Relaxed structures from a DFT study of Si on As's site at the As core of the Lomer edge dislocation in GaAs (F-43m)

They can include metastable forms and reference structures, such as a clean host or a free molecule. Learned potentials proposed many of the starting structures, and made any amorphous part.

The defect in the dipole's cell (As279Ga280Si, net moment 0.3 μB), relaxed in r2SCAN:
560
Lattice="19.9079 -20.1493 -2.0116 19.9108 20.1493 1.9971 0 0 16.0337" pbc="T T T"
Ga 19.942 -18 -0.006
As 22.041 -16.565 -0.01
As 18.068 -16.506 -0.008
Ga 24.436 -12.285 -0.011
Ga 20.445 -12.249 -0.01
Ga 16.55 -12.142 -0.006
Ga 12.634 -11.982 -0.003
As 26.514 -10.885 -0.011
As 18.536 -10.752 -0.009
As 22.458 -10.812 -0.011
As 10.617 -10.671 -0.004
As 14.64 -10.676 -0.008
Ga 8.625 -6.673 -0.001
Ga 12.601 -6.673 -0.007
Ga 16.507 -6.563 -0.008
Ga 20.379 -6.475 -0.01
Ga 24.389 -6.466 -0.01
Ga 28.475 -6.378 -0.012
Ga 32.58 -6.38 -0.013
As 10.614 -5.363 -0.003
As 6.718 -5.224 -0.002
As 14.51 -5.224 -0.007
As 18.364 -5.036 -0.008
As 22.326 -5.026 -0.009
As 26.364 -4.972 -0.008
As 34.692 -4.982 -0.014
As 30.525 -4.858 -0.011
Ga 9.393 -1.243 -0.004
Ga 11.829 -1.244 -0.002
Ga 5.543 -0.823 -0.001
Ga 15.68 -0.823 -0.006
Ga 1.526 -0.741 0
Ga 19.699 -0.741 -0.007
Ga 23.741 -0.695 -0.007
Ga 37.303 -0.695 -0.01
Ga 27.842 -0.615 -0.006
Ga 33.205 -0.619 -0.007
As 19.548 -19.402 1.996
Ga 18.291 -15.092 1.995
Ga 22.258 -15.141 1.994
As 20.33 -13.67 1.994
As 24.349 -13.739 1.993
As 16.472 -13.518 1.996
Ga 18.539 -9.36 1.995
Ga 22.464 -9.366 1.994
Ga 26.507 -9.393 1.993
Ga 10.615 -9.33 2
Ga 14.634 -9.332 1.996
As 8.605 -8.014 2.002
As 12.627 -8.015 1.997
As 16.585 -7.931 1.996
As 20.478 -7.898 1.995
As 24.471 -7.927 1.994
As 28.515 -7.876 1.994
Ga 10.61 -4.031 2.001
Ga 6.834 -3.863 2.002
Ga 14.389 -3.864 1.997
Ga 18.168 -3.624 1.996
Ga 22.142 -3.594 1.995
Ga 26.239 -3.51 1.995
Ga 34.817 -3.522 1.989
Ga 30.544 -3.356 1.989
As 8.784 -2.516 1.999
As 12.439 -2.517 2.003
As 5.111 -2.214 2.003
As 16.114 -2.214 1.999
As 20.055 -2.146 1.997
As 24.066 -2.115 1.997
As 36.979 -2.115 1.994
As 28.233 -2.012 2.003
As 32.826 -2.036 1.994
Ga 8.182 1.907 2
Ga 13.041 1.906 2
Ga 4.05 2.098 2.002
Ga 17.177 2.096 1.998
Ga 21.196 2.147 1.997
Ga 25.139 2.208 2
Ga 35.908 2.216 2.009
Ga 28.812 2.682 2.024
As 10.614 3.102 2
As 6.24 3.464 1.999
As 14.988 3.46 2.001
As 19.097 3.581 2
As 23.073 3.638 1.998
As 26.783 3.931 1.996
As 34.261 3.935 1.982
As 30.556 4.27 1.988
Ga 8.602 7.717 2
Ga 12.632 7.716 2
Ga 16.706 7.861 2
Ga 20.698 7.896 1.999
Ga 24.594 8.008 1.998
Ga 28.511 8.169 1.998
As 10.617 9.24 2.001
As 14.628 9.261 2
As 18.685 9.331 2
As 22.607 9.395 1.998
As 26.504 9.473 1.997
Ga 24.632 13.586 1.997
Ga 16.758 13.676 1.997
Ga 20.762 13.673 1.998
As 18.815 15.122 1.999
As 22.776 15.112 1.997
Ga 32.265 2.624 2.074
Ga 19.941 -17.999 3.998
As 22.041 -16.564 3.998
As 18.067 -16.507 3.998
Ga 24.436 -12.285 3.997
Ga 20.445 -12.249 3.998
Ga 16.549 -12.142 3.998
Ga 12.634 -11.981 3.999
As 26.514 -10.885 3.997
As 18.535 -10.752 3.999
As 22.458 -10.811 3.998
As 10.617 -10.671 4.004
As 14.64 -10.675 4
Ga 8.625 -6.673 4.006
Ga 12.601 -6.673 4.001
Ga 16.507 -6.562 4
Ga 20.379 -6.475 3.999
Ga 24.39 -6.465 3.998
Ga 28.477 -6.374 3.997
Ga 32.579 -6.377 3.997
As 10.614 -5.364 4.004
As 6.719 -5.223 4.007
As 14.509 -5.223 4.002
As 18.364 -5.036 4
As 22.327 -5.025 3.999
As 26.365 -4.971 3.998
As 34.69 -4.978 3.997
As 30.528 -4.853 3.997
Ga 9.393 -1.24 4.004
Ga 11.828 -1.242 4.005
Ga 5.545 -0.822 4.007
Ga 15.677 -0.822 4.002
Ga 1.53 -0.738 4.007
Ga 19.694 -0.74 4.001
Ga 23.728 -0.695 4
Ga 37.298 -0.679 3.994
Ga 27.831 -0.579 4
Ga 33.11 -0.583 3.995
As 7.745 0.527 4.004
As 13.479 0.525 4.006
As 3.672 0.695 4.006
As 17.554 0.693 4.003
As 21.585 0.747 4.001
As 25.613 0.815 4.001
As 35.403 0.814 3.992
As 29.34 1.327 3.997
Si 31.752 1.336 3.999
Ga 10.616 4.631 4.005
Ga 6.404 4.908 4.004
Ga 14.826 4.905 4.005
Ga 18.882 5.005 4.004
Ga 22.853 5.053 4.002
Ga 26.684 5.304 3.999
Ga 34.372 5.292 3.993
Ga 30.531 5.559 3.996
As 8.583 6.21 4.005
As 12.649 6.209 4.005
As 16.792 6.406 4.005
As 20.813 6.474 4.004
As 24.668 6.632 4.001
As 28.524 6.834 3.998
As 32.537 6.835 3.996
Ga 10.618 10.747 4.004
Ga 14.638 10.753 4.004
Ga 18.68 10.778 4.004
Ga 22.603 10.788 4.002
Ga 26.508 10.818 4.001
As 16.674 12.216 4.004
As 20.663 12.248 4.003
As 24.557 12.217 4.001
As 12.63 12.271 4.004
Ga 22.969 16.525 4.001
Ga 18.996 16.557 4.003
As 21.083 18.003 4.001
Ga 32.266 2.632 5.92
As 19.544 -19.402 6.002
Ga 18.29 -15.094 6
Ga 22.258 -15.141 6.002
As 20.329 -13.671 6.002
As 24.348 -13.739 6.001
As 16.477 -13.512 6.007
Ga 18.539 -9.36 6.003
Ga 22.463 -9.366 6.002
Ga 26.506 -9.393 6.002
Ga 10.615 -9.33 6.007
Ga 14.634 -9.331 6.003
As 8.605 -8.014 6.011
As 12.627 -8.014 6.006
As 16.585 -7.93 6.004
As 20.478 -7.898 6.003
As 24.471 -7.927 6.002
As 28.515 -7.876 6.001
Ga 10.61 -4.031 6.007
Ga 6.834 -3.863 6.012
Ga 14.389 -3.863 6.006
Ga 18.168 -3.624 6.004
Ga 22.142 -3.594 6.004
Ga 26.24 -3.51 6.001
Ga 34.818 -3.525 6.006
Ga 30.547 -3.356 6.005
As 8.784 -2.516 6.006
As 12.439 -2.517 6.01
As 5.111 -2.215 6.01
As 16.114 -2.214 6.006
As 20.055 -2.146 6.004
As 24.066 -2.115 6.003
As 36.979 -2.115 5.995
As 28.234 -2.013 5.995
As 32.828 -2.038 5.995
Ga 8.182 1.907 6.009
Ga 13.041 1.906 6.009
Ga 4.05 2.098 6.01
Ga 17.177 2.096 6.007
Ga 21.195 2.147 6.006
Ga 25.139 2.209 6.001
Ga 35.907 2.213 5.978
Ga 28.812 2.678 5.971
As 10.614 3.103 6.009
As 6.24 3.464 6.008
As 14.988 3.46 6.01
As 19.097 3.581 6.008
As 23.073 3.639 6.007
As 26.784 3.931 6.001
As 34.264 3.938 6.008
As 30.551 4.271 6.006
Ga 8.602 7.717 6.009
Ga 12.632 7.716 6.009
Ga 16.705 7.861 6.009
Ga 20.698 7.897 6.008
Ga 24.594 8.008 6.004
Ga 28.512 8.168 5.999
As 10.617 9.24 6.009
As 14.628 9.261 6.009
As 18.685 9.332 6.009
As 22.607 9.395 6.007
As 26.505 9.473 6.004
Ga 24.632 13.586 6.006
Ga 16.756 13.679 6.008
Ga 20.761 13.673 6.007
As 18.814 15.123 6.006
As 22.776 15.112 6.006
Ga 19.94 -18.003 8.006
As 22.039 -16.565 8.006
As 18.066 -16.509 8.006
Ga 24.436 -12.285 8.006
Ga 20.444 -12.249 8.007
Ga 16.551 -12.138 8.009
Ga 12.634 -11.975 8.01
As 26.514 -10.886 8.006
As 22.458 -10.812 8.006
As 10.616 -10.669 8.013
As 14.641 -10.673 8.009
As 18.537 -10.75 8.009
Ga 8.625 -6.672 8.014
Ga 12.601 -6.673 8.009
Ga 16.508 -6.562 8.009
Ga 20.379 -6.475 8.007
Ga 24.389 -6.466 8.006
Ga 28.475 -6.378 8.007
Ga 32.58 -6.38 8.007
As 10.614 -5.363 8.012
As 6.718 -5.224 8.015
As 14.51 -5.224 8.011
As 18.364 -5.036 8.008
As 22.326 -5.026 8.008
As 26.365 -4.971 8.004
As 34.692 -4.984 8.008
As 30.525 -4.858 8.006
Ga 9.393 -1.243 8.012
Ga 11.828 -1.244 8.014
Ga 5.543 -0.823 8.014
Ga 15.68 -0.823 8.01
Ga 1.527 -0.741 8.015
Ga 19.699 -0.741 8.009
Ga 23.741 -0.695 8.006
Ga 37.304 -0.694 7.998
Ga 27.843 -0.615 8.003
Ga 33.203 -0.618 7.994
As 7.744 0.524 8.012
As 13.481 0.522 8.014
As 3.669 0.694 8.014
As 17.558 0.693 8.011
As 21.593 0.746 8.009
As 25.633 0.82 8.007
As 35.415 0.823 7.992
As 29.293 1.355 7.997
As 31.781 1.369 7.997
Ga 10.615 4.631 8.013
Ga 6.404 4.908 8.013
Ga 14.826 4.905 8.014
Ga 18.882 5.005 8.012
Ga 22.853 5.053 8.01
Ga 26.685 5.304 8.002
Ga 34.375 5.308 7.998
Ga 30.529 5.576 7.994
As 8.582 6.21 8.013
As 12.65 6.209 8.013
As 16.792 6.406 8.014
As 20.813 6.474 8.012
As 24.669 6.632 8.008
As 28.52 6.841 8.007
As 32.537 6.843 8.005
Ga 10.618 10.747 8.013
Ga 14.638 10.753 8.013
Ga 18.68 10.778 8.013
Ga 22.603 10.788 8.011
Ga 26.508 10.818 8.008
As 16.674 12.217 8.013
As 20.663 12.248 8.011
As 24.557 12.217 8.009
As 12.629 12.271 8.013
Ga 22.969 16.525 8.01
Ga 18.996 16.558 8.01
As 21.083 18.003 8.008
As 19.544 -19.402 10.013
Ga 18.288 -15.097 10.012
Ga 22.256 -15.143 10.011
As 20.328 -13.672 10.01
As 24.347 -13.74 10.009
As 16.476 -13.513 10.013
Ga 18.54 -9.358 10.012
Ga 22.463 -9.366 10.01
Ga 26.506 -9.395 10.01
Ga 10.615 -9.328 10.016
Ga 14.634 -9.329 10.013
As 8.604 -8.013 10.019
As 12.627 -8.013 10.014
As 16.586 -7.929 10.013
As 20.479 -7.897 10.012
As 24.471 -7.928 10.01
As 28.514 -7.878 10.01
Ga 10.61 -4.032 10.017
Ga 6.834 -3.863 10.02
Ga 14.389 -3.863 10.014
Ga 18.169 -3.624 10.013
Ga 22.142 -3.594 10.012
Ga 26.235 -3.517 10.01
Ga 34.82 -3.521 10.008
Ga 30.534 -3.363 10.01
As 8.785 -2.517 10.015
As 12.439 -2.518 10.02
As 5.11 -2.215 10.019
As 16.116 -2.214 10.015
As 20.056 -2.146 10.013
As 24.068 -2.115 10.011
As 36.981 -2.115 10.005
As 28.234 -2.021 10.01
As 32.823 -2.022 10.006
Ga 8.181 1.906 10.017
Ga 13.042 1.905 10.017
Ga 4.048 2.097 10.018
Ga 17.179 2.095 10.015
Ga 21.197 2.146 10.013
Ga 25.139 2.206 10.011
Ga 35.913 2.205 9.998
Ga 28.8 2.683 10.001
Ga 32.259 2.679 10.007
As 10.614 3.102 10.017
As 6.239 3.463 10.016
As 14.99 3.46 10.018
As 19.099 3.581 10.016
As 23.074 3.638 10.014
As 26.776 3.937 10.01
As 34.279 3.94 10.007
As 30.53 4.285 10.007
Ga 8.602 7.716 10.017
Ga 12.632 7.716 10.017
Ga 16.706 7.861 10.017
Ga 20.699 7.896 10.016
Ga 24.594 8.008 10.012
Ga 28.51 8.173 10.01
As 10.617 9.239 10.017
As 14.628 9.261 10.017
As 18.685 9.332 10.017
As 22.607 9.395 10.015
As 26.503 9.475 10.014
Ga 24.632 13.586 10.014
Ga 16.759 13.675 10.019
Ga 20.762 13.673 10.015
As 18.815 15.122 10.014
As 22.776 15.112 10.014
Ga 19.94 -18.003 12.018
As 22.039 -16.565 12.015
As 18.066 -16.509 12.017
Ga 24.435 -12.286 12.014
Ga 20.445 -12.25 12.015
Ga 16.551 -12.138 12.017
Ga 12.634 -11.976 12.02
As 26.514 -10.887 12.014
As 18.537 -10.75 12.016
As 22.458 -10.812 12.014
As 10.616 -10.668 12.02
As 14.641 -10.673 12.016
Ga 8.625 -6.672 12.024
Ga 12.601 -6.673 12.019
Ga 16.508 -6.562 12.018
Ga 20.38 -6.475 12.016
Ga 24.388 -6.467 12.015
Ga 28.474 -6.38 12.014
Ga 32.58 -6.382 12.014
As 10.614 -5.363 12.021
As 6.718 -5.224 12.024
As 14.51 -5.224 12.019
As 18.364 -5.036 12.017
As 22.327 -5.025 12.016
As 26.364 -4.973 12.015
As 34.689 -4.978 12.013
As 30.527 -4.858 12.014
Ga 9.393 -1.242 12.021
Ga 11.829 -1.243 12.022
Ga 5.543 -0.823 12.023
Ga 15.68 -0.823 12.019
Ga 1.527 -0.742 12.024
Ga 19.7 -0.742 12.018
Ga 23.741 -0.697 12.016
Ga 37.309 -0.697 12.011
Ga 27.835 -0.619 12.016
Ga 33.221 -0.62 12.011
As 7.743 0.524 12.021
As 13.482 0.522 12.022
As 3.668 0.694 12.023
As 17.559 0.693 12.02
As 21.593 0.746 12.018
As 25.632 0.821 12.017
As 35.42 0.823 12.009
As 29.286 1.353 12.014
As 31.771 1.352 12.016
Ga 10.615 4.63 12.021
Ga 6.403 4.907 12.021
Ga 14.827 4.905 12.022
Ga 18.883 5.004 12.02
Ga 22.854 5.052 12.019
Ga 26.684 5.306 12.016
Ga 34.374 5.306 12.011
Ga 30.528 5.578 12.013
As 8.582 6.209 12.021
As 12.65 6.208 12.021
As 16.792 6.405 12.022
As 20.814 6.473 12.02
As 24.668 6.633 12.017
As 28.519 6.842 12.015
As 32.537 6.843 12.012
Ga 10.618 10.745 12.022
Ga 14.638 10.751 12.022
Ga 18.682 10.777 12.022
Ga 22.603 10.788 12.019
Ga 26.507 10.82 12.018
As 16.675 12.213 12.022
As 20.663 12.248 12.019
As 24.556 12.218 12.018
As 12.629 12.269 12.021
Ga 22.969 16.524 12.018
Ga 18.998 16.554 12.018
As 21.083 18.002 12.017
As 19.543 -19.402 14.023
Ga 18.29 -15.094 14.023
Ga 22.258 -15.142 14.019
As 20.329 -13.671 14.019
As 24.348 -13.739 14.018
As 16.477 -13.512 14.02
Ga 18.539 -9.36 14.021
Ga 22.463 -9.367 14.018
Ga 26.506 -9.395 14.018
Ga 10.615 -9.33 14.026
Ga 14.633 -9.331 14.022
As 8.605 -8.014 14.028
As 12.627 -8.014 14.023
As 16.585 -7.931 14.021
As 20.478 -7.898 14.02
As 24.471 -7.928 14.019
As 28.514 -7.878 14.018
Ga 10.61 -4.032 14.026
Ga 6.834 -3.863 14.028
Ga 14.39 -3.863 14.023
Ga 18.169 -3.624 14.021
Ga 22.142 -3.594 14.021
Ga 26.234 -3.517 14.02
Ga 34.82 -3.522 14.018
Ga 30.533 -3.364 14.018
As 8.785 -2.517 14.024
As 12.439 -2.518 14.028
As 5.11 -2.215 14.028
As 16.116 -2.214 14.024
As 20.056 -2.146 14.022
As 24.068 -2.115 14.022
As 36.981 -2.116 14.017
As 28.234 -2.021 14.021
As 32.823 -2.023 14.016
Ga 8.181 1.906 14.025
Ga 13.043 1.905 14.026
Ga 4.048 2.097 14.028
Ga 17.179 2.096 14.024
Ga 21.197 2.146 14.023
Ga 25.139 2.206 14.025
Ga 35.912 2.204 14.022
Ga 28.799 2.683 14.025
Ga 32.259 2.683 14.025
As 10.614 3.102 14.026
As 6.238 3.463 14.025
As 14.989 3.46 14.027
As 19.099 3.581 14.025
As 23.074 3.638 14.024
As 26.776 3.937 14.021
As 34.28 3.94 14.017
As 30.528 4.286 14.02
Ga 8.601 7.716 14.025
Ga 12.632 7.715 14.025
Ga 16.706 7.86 14.025
Ga 20.699 7.895 14.025
Ga 24.595 8.008 14.023
Ga 28.51 8.173 14.021
As 10.617 9.238 14.026
As 14.628 9.259 14.025
As 18.686 9.33 14.025
As 22.607 9.394 14.023
As 26.503 9.475 14.022
Ga 24.632 13.586 14.023
Ga 16.757 13.678 14.025
Ga 20.762 13.672 14.024
As 18.815 15.122 14.023
As 22.775 15.112 14.022
As 7.744 0.524 16.03
As 13.481 0.522 16.031
As 3.669 0.694 16.032
As 17.558 0.693 16.028
As 21.592 0.747 16.027
As 25.633 0.82 16.028
As 35.415 0.824 16.028
As 29.292 1.356 16.032
As 31.778 1.366 16.029
Ga 10.615 4.631 16.03
Ga 6.404 4.908 16.029
Ga 14.826 4.905 16.03
Ga 18.882 5.005 16.029
Ga 22.853 5.053 16.028
Ga 26.686 5.305 16.029
Ga 34.375 5.307 16.027
Ga 30.528 5.575 16.033
As 8.582 6.21 16.03
As 12.649 6.209 16.03
As 16.792 6.405 16.03
As 20.813 6.473 16.029
As 24.669 6.632 16.027
As 28.52 6.841 16.024
As 32.537 6.842 16.019
Ga 10.618 10.745 16.029
Ga 14.639 10.751 16.029
Ga 18.681 10.777 16.028
Ga 22.603 10.788 16.027
Ga 26.508 10.818 16.027
As 16.675 12.214 16.028
As 20.663 12.248 16.028
As 24.557 12.217 16.027
As 12.629 12.269 16.029
Ga 22.969 16.524 16.027
Ga 18.998 16.554 16.028
As 21.083 18.002 16.026
